compound; space group; case; method; Mn-Ti distance (in the most stable configuration found) [Å]
Al; Fm3̄m; substitutional Mn-Ti pair (both on Al sites), 108-atom host supercell; r²SCAN; 3.92